DFT results

r2SCAN+D4 gives the point defect N(O) (site 1 of 6) in La3LuO6 (Pm, #6) (1/18 substitution) a total spin moment ms of the cell of 1 Bohr magnetons and a highest spin magnetic moment among all atomic sites of 0.716 Bohr magnetons.

PBEsol+SOC gives the point defect S(Se) in NiSeO4 (nickel(II) selenate) (Cmcm, #63) (1/6 substitution) a total spin moment ms of the cell of 11.98 Bohr magnetons, a highest spin magnetic moment among all atomic sites of 1.596 Bohr magnetons and a magnitude of the largest atomic orbital magnetic moment of 0.168 Bohr magnetons.

WC predicts that the point defect Co(Ta) in rhombohedral double perovskite Ba2BiTaO6 (1/4 substitution) (remark: doubtful: the moment doesn't fit the electron count, so bands are partly filled on this k-mesh) has a total spin moment ms of the cell of 1.801 Bohr magnetons and a highest spin magnetic moment among all atomic sites of 1.742 Bohr magnetons.

DFT (PBEsol) gives a neutral Al-on-Ni antisite (site 2 of 5) in Ni14GaAl (P4/mmm) (32-atom cell) (remark: doubtful) a total spin moment ms of the cell of 9.58 Bohr magnetons.

DFT (PBEsol) gives the point defect P(O) in 2H delafossite copper(I) aluminate (1/16 substitution) a total spin moment ms of the cell of 1.003 Bohr magnetons and a highest spin magnetic moment among all atomic sites of 0.251 Bohr magnetons.

r2SCAN meta-GGA gives the point defect N(O) (next to 1 Mo) in MoO3 (molybdic oxide) (Pnna, #52) (1/24 substitution) a total spin moment ms of the cell of 1 Bohr magnetons and a highest spin magnetic moment among all atomic sites of 0.566 Bohr magnetons.

DFT-LDA gives the point defect B(N) in pyrite-type SiN2 (1/16 substitution) (remark: doubtful: the moment doesn't fit the electron count, so bands are partly filled on this k-mesh) a total spin moment ms of the cell of 1.772 Bohr magnetons and a highest spin magnetic moment among all atomic sites of 0.521 Bohr magnetons.

r2SCAN0 predicts that the point defect P(S) (next to 3 Mo) in ordered W0.5Mo0.5S0.5Te1.5 (P3m1, #156) (1/6 substitution) (remark: doubtful) has a total spin moment ms of the cell of 0.500 Bohr magnetons and a highest spin magnetic moment among all atomic sites of 0.119 Bohr magnetons.